{"formula": "Al-doped rutile TiO2 with 4 Al replacing Ti and 2 O vacancies per 8 formula units", "case": "most stable arrangement identified, P1 cell fully relaxed at 0 GPa", "xc": "DD-PBE0 on r2SCAN+rVV10 geometries", "remark": "not checked against measurements; the rutile cell is probably only metastable", "calculated energy band gap [eV]": 4.44}
{"formula": "polar orthorhombic (Pca21) HfO2 with Gd on 3.12% of the cation sites and Nb on 3.12% of the cation sites", "case": "stress-free, one quasi-random Hf30GdNbO64 cell, single domain, axis 1 the long one and 3 along the polarization as counted from fluorite", "xc": "GGA-PBEsol", "remark": "not checked against measurements", "piezoelectric tensor component e33 [C m⁻²]": -1.38, "piezoelectric tensor component e31 [C m⁻²]": -1.67, "piezoelectric tensor component e32 [C m⁻²]": -1.45, "piezoelectric tensor component e15 [C m⁻²]": -0.24, "piezoelectric tensor component e24 [C m⁻²]": 0.72}
{"formula": "I adatom on Al/Rh-terminated RhAl(110)", "xc": "rev-vdW-DF2", "remark": "this method missed its lab check on binding energies", "G_ads (harmonic), 10 Pa, 200 °C [eV]": -2.14, "G_ads (harmonic), 10 Pa, 300 °C [eV]": -1.93, "G_ads (harmonic), 10 Pa, 400 °C [eV]": -1.73}
{"formula": "amorphous phase of In-Ga-Zn-O with 2:2:1 cation stoichiometry", "case": "Ga atom (neighbours O at 1.88, 1.88, 1.88, 2.05 and 2.10 Å; nearest metal Zn at 2.95 Å), defect-free quenched configuration #2", "xc": "r²SCAN", "remark": "not checked against measurements; a learned potential made the glass", "initial-state Ga 1s core-level binding energy shift relative to the Ga average in the defect-free film [eV]": 0.09}
{"formula": "rock-salt Ga0.75Sc0.25N doped with 8.33 at.% Al (cation basis)", "case": "cell and ions relaxed to zero stress, single Ga32Sc12Al4N48 SQS cell", "xc": "r2SCAN+rVV10", "remark": "this method missed its lab check", "energy relative to the wurtzite phase [meV per formula unit]": 442.3}
{"formula": "gaseous La(iPrCp)2⁻", "case": "singlet, anion of: bis(isopropylcyclopentadienyl)lanthanum", "xc": "ωB97M-V//ωB97X-D3(BJ)", "remark": "a ground state's spin is unsure; spin-contaminated", "electronic energy difference (triplet minus singlet) [eV]": 0.11}
{"formula": "surface reaction Ni(CH2CHCH2)* + H* → Ni* + CH3CHCH2* on the Si-terminated NiSi2(111) surface", "xc": "harmonic transition-state theory on optB88-vdW//rev-vdW-DF2", "remark": "the same calculation in rev-vdW-DF2 missed its lab check on barriers; the saddle is only one stage's, and another may be higher; DFT didn't follow the whole path", "lg(k_f/s⁻¹) at 200 °C, site-normalised, unit coverages": -9.1, "lg(k_f/s⁻¹) at 300 °C, site-normalised, unit coverages": -5.2, "lg(k_f/s⁻¹) at 400 °C, site-normalised, unit coverages": -2.4, "log10(k_rev/s⁻¹) at 300 °C, per site at unit coverages": -3.3}
{"formula": "a-InGaZnO4 obtained at a quenching rate of 270 K ps⁻¹", "case": "O atom (of a hydroxyl; neighbours Zn at 1.97 Å (which has 5 O), In at 2.13 Å (6 O); H at 0.984 Å; 0.98 Å from the defect) at interstitial H (charge +1; as a hydroxyl; nearest metals Zn at 2.3 Å, In at 2.6 Å, Ga at 2.6 Å, Zn at 2.7 Å and In at 3.0 Å)", "xc": "r²SCAN", "remark": "not checked against measurements; a learned potential made the glass; without the cell's charged background, about 0.2 eV higher per unit of positive charge; with the core hole its sign may differ", "initial-state O 1s core-level binding energy shift relative to the O average in the defect-free film [eV]": -0.16, "initial-state ΔBE(O 1s) vs. the same atom without the defect [eV]": 0.29}
{"formula": "alpha-quartz SiO2", "case": "carbon substitutional on silicon paired with an oxygen vacancy, charge -1, spin 1/2, about C1 symmetry, nucleus: Si with 3 O at 1.61 to 1.65 Å and 1 C at 1.87 Å, 1.87 Å from the atom with the most spin", "xc": "DD-PBE0 on HSE06 geometries", "remark": "the isotropic part lacks core polarization", "²⁹Si Fermi contact term [MHz]": 77.6, "anisotropic HF interaction constant b for ²⁹Si (defined by A∥ = a + 2b) [MHz]": -5.47}
{"formula": "CH3N(CH3)CH2CH* dissociation to N(CH3)2* + CH2CH* on CoSi2(111)-Si", "xc": "rev-vdW-DF2", "remark": "this method missed its lab check; no saddle was found on the path", "maximum energy along the proposed reaction path, relative to the adsorbed reactant [eV]": 0.92}
{"formula": "the sublimation 1/2 Hf2(C6H15NSi)2(NMe2)4(s) → HfC10H27N3Si(g) (C6H15NSi has SMILES CC(C)(C)[Si](C)(C)[N-2])", "case": "molecular crystal, space group P21/c, 2 formula units per primitive cell", "xc": "r2SCAN+rVV10//rev-vdW-DF2", "remark": "the same calculation in rev-vdW-DF2 missed its lab check on differences between like compounds", "ΔE_sub (static, no vibrations) [kJ mol⁻¹]": 366.1, "approximate solid-to-gas enthalpy change at 298 K (static energy change − 2RT) [kJ mol⁻¹]": 361.2}
{"formula": "monoclinic (P21/c) ZrO2 with uncompensated vacancies on 6.25% of the O sites", "case": "stress-free, Zr32O60 cell", "xc": "r2SCAN+rVV10", "remark": "not checked against measurements", "smallest pseudocubic lattice constant [Å]": 5.121, "intermediate edge length of the pseudocubic cell [Å]": 5.229, "longest pseudocubic lattice constant [Å]": 5.268}
{"formula": "SiH2Cl2(ads) → SiHCl2(ads) + H(ads) on C54 TiSi2(111) (Si termination, N(CH3)2 precoverage 3.7 nm⁻²)", "case": "A = 1.36 nm²", "xc": "optB88-vdW//rev-vdW-DF2", "remark": "the same calculation in rev-vdW-DF2 missed its lab check on clean surfaces' barriers; an adsorbed state may be short-lived; it may split as it lands; the layer rearranges into a higher form than its reference, and a lower one may exist", "reaction barrier measured from the adsorbed reactant [eV]": 0.49}
{"formula": "orthorhombic Ni4B3", "xc": "optB88-vdW//rev-vdW-DF2", "remark": "not checked against measurements", "free energy of formation at 200 °C from harmonic phonons [eV/atom]": -0.253, "free energy of formation at 300 °C from harmonic phonons [eV/atom]": -0.255, "free energy of formation at 400 °C from harmonic phonons [eV/atom]": -0.258}
{"formula": "Al(CH3)ClI* → Al(CH3)I* + Cl* on the Al-terminated Al3Ti(110) surface", "xc": "r2SCAN+rVV10//rev-vdW-DF2", "remark": "the same calculation in rev-vdW-DF2 missed its lab check", "reaction barrier measured from the adsorbed reactant [eV]": 0.24, "transition-state energy relative to the gas-phase reactant [eV]": -1.74}
{"formula": "rhombohedral LaAlO3", "sg": "R-3c", "case": "interstitial H next to interstitial H, in its lowest form at each charge", "xc": "r²SCAN", "remark": "not checked against measurements", "transition level ε(2+/0) measured from the VBM [eV]": 2.50}
{"formula": "Ir cluster with 2 atoms on Pt(111)", "case": "most stable of the structures adsorbed flat", "xc": "r2SCAN+rVV10", "remark": "the program warned about an electronic state", "shortest Ir-Ir distance in the cluster [Å]": 2.37, "min. distance to a surface platinum atom [Å]": 2.49, "overall charge state of the cluster from Bader charge analysis [e]": 0.18, "cluster net spin magnetic moment from Hirshfeld analysis [μB]": 2.0, "adhesion energy from a single-point free-cluster reference at the supported geometry (positive if bound) [eV]": 7.27}
{"formula": "the gas-phase dissociation SiI(OMe)3 → Si(OMe)3 + I", "xc": "r2SCAN-D4//ωB97X-D3(BJ)", "remark": "not checked against measurements", "0 K bond dissociation energy [eV]": 3.48}
{"formula": "a 2-atom In cluster on Cu(111)", "case": "lowest flat-lying form", "xc": "r2SCAN+rVV10", "shortest In-In distance in the cluster [Å]": 3.20, "min. distance to a surface copper atom [Å]": 2.64, "overall charge state of the cluster from Bader charge analysis [e]": 0.63, "cluster net spin magnetic moment from Hirshfeld analysis [μB]": 0.0, "adhesion energy from a single-point free-cluster reference at the supported geometry (positive if bound) [eV]": 4.47}
{"formula": "monoclinic HfO2", "sg": "P2_1/c", "case": "gold at an interstitial site, total magnetic moment 0 μB for q = +1 and 1 μB for q = 0", "xc": "HISS + one-dimensional multiphonon theory with HSE06 coupling", "remark": "one charge is never the lowest (negative U); from an extrapolated curve; near or past the s-wave limit, so it only shows fast capture; such values missed their lab check badly, and real capture can be far faster", "direct multiphonon electron capture cross-section at room temperature, charge state +1 [cm²]": 1.4e-13}
{"formula": "gaseous SnHEt3", "case": "name: triethylhydridotin", "xc": "binary-encounter-Bethe (BEB) theory on Hartree-Fock orbitals with an ωB97M-V threshold", "remark": "not checked against measurements", "total ionisation cross section σ_ion for 70 eV electrons [Å²]": 21.4, "total ionisation cross section σ_ion for 100 eV electrons [Å²]": 20.5, "total ionisation cross section σ_ion for 200 eV electrons [Å²]": 15.9, "total ionisation cross section σ_ion for 500 eV electrons [Å²]": 9.12, "total ionisation cross section σ_ion for 1000 eV electrons [Å²]": 5.47}
{"formula": "an adatom of H on free-standing monolayer WS2 (2H) under 2% biaxial compression", "xc": "r2SCAN+rVV10 + SOC", "remark": "such values missed their lab check", "transition level ε(0/-) measured from the VBM [eV]": 1.59, "transition level ε(0/-) measured down from the CBM [eV]": 0.17, "ε(0/-1) − E_vac [eV]": -4.06}
{"formula": "a stack of amorphous Al2O3 between TaN(001) electrodes with 4.8 more O per nm²", "case": "interface 2", "xc": "HSE", "remark": "one small model of the interface; this method failed its lab check", "metal/oxide electron barrier height [eV]": 2.10}
{"formula": "gas-phase reaction Ni(allyl)2 → Ni(allyl) + allyl", "xc": "a collision-limit estimate on PBE0-D3(BJ)", "remark": "not checked against measurements", "common logarithm of an upper bound on the high-pressure-limit rate constant in s⁻¹ at 200 °C": -14.9, "common logarithm of an upper bound on the high-pressure-limit rate constant in s⁻¹ at 300 °C": -8.7, "common logarithm of an upper bound on the high-pressure-limit rate constant in s⁻¹ at 400 °C": -4.5}
{"formula": "free pair of neutral neon and nickel atoms", "case": "for the lowest state found, signed by the polarity of the nickel end", "xc": "scalar-relativistic r2SCAN", "dipole moment at a separation of 1.6 Å [D]": -2.58, "dipole moment at a separation of 1.8 Å [D]": -2.11, "dipole moment at a separation of 2 Å [D]": -1.66, "dipole moment at a separation of 2.2 Å [D]": -1.26, "dipole moment at a separation of 2.4 Å [D]": -0.93, "dipole moment at a separation of 2.6 Å [D]": -0.66}
{"formula": "amorphous quaternary In-Ga-Zn-O oxide, In:Ga:Zn = 1:3:6 by atom count", "xc": "r²SCAN", "remark": "a learned potential made the glass", "ε_∞": 3.93, "density [g/cm³]": 5.44}
{"formula": "clean Co(0001)", "case": "reaction [C2H3O2]* + MoCl5 → Cl* + [C2H3O2]MoCl4* at a full inhibitor layer of acetic acid (bound by AcOH → C2H3O2* + ½ H2; 6.8 per nm²), supercell area 1.47 nm², p_gas = 10 Pa", "xc": "transition-state theory on r2SCAN+rVV10", "remark": "not checked against measurements; a chelated product may be lower; a product has no bond to the surface, and might desorb; an unconfirmed saddle; each molecule is taken to wait as the bound ion; with estimated vibrations", "log10(k_rev/s⁻¹) at 400 °C": -1.2}
{"formula": "N on O's site in amorphous In-Ga-Zn oxide (In:Ga:Zn = 2:3:1)", "case": "mean over 4 sites with 2 In + 2 Ga around the defect's anion, Fermi level at the conduction band minimum, against ½N2 and ½O2", "xc": "HSE", "remark": "a learned potential made the glass; not checked against measurements, and a related check on crystals missed", "formation energy of the defect in the -1 charge state [eV]": 3.52}
{"formula": "gas-phase dissociative ionization e⁻ + IrCp(py) → IrCp⁺ + pyridine + 2 e⁻", "case": "py: pyridine", "xc": "ωB97M-V//ωB97X-D3(BJ)", "remark": "not checked against measurements", "thermochemical reaction threshold ΔE(0 K) [eV]": 9.92}
{"formula": "SiC", "sg": "P6_3mc", "case": "(0001) double Shockley stacking fault (6,2), 4H, Zhdanov sequence towards the Si face, 3% out-of-plane compression, work done against this fixed stress included, periodic images of the fault 49 Å apart", "xc": "TASK on r2SCAN geometries", "remark": "not checked against measurements", "calculated E_g without the fault [eV]": 2.872}
{"formula": "gas-phase dissociation ZnMe(StBu) → Zn(StBu) + CH3", "xc": "ωB97M-V//ωB97X-D3(BJ)", "remark": "not checked against measurements", "0 K bond dissociation energy [eV]": 3.15}
{"formula": "otherwise clean Si(001)-(2×1) with a Ge top layer", "case": "reaction SiHCl* → Si* + HCl(g) (elimination from an adsorbed fragment; the group's Cl leaves with one of its own H atoms) bridging the two atoms of one dimer (Ge and Ge), surface supercell of 2.36 nm²", "xc": "transition-state theory on rev-vdW-DF2//r2SCAN+rVV10", "remark": "not checked against measurements; the products lie above the transition state", "log k (base 10, s⁻¹), 400 °C": -1.7, "log k (base 10, s⁻¹), 600 °C": 1.8, "log k (base 10, s⁻¹), 800 °C": 4.0, "log k (base 10, s⁻¹), 1000 °C": 5.5}